Simulation summary

With PET-OMat-S (machine-learned potential), we obtain for VMn3In2C2 (space group P3m1, trigonal) a B0 of 122 GPa.